First-principles data

[DFT-r2SCAN] AuBe5-type ZrNi5(100) (F-43m): specific surface energy = 2.4 J m-2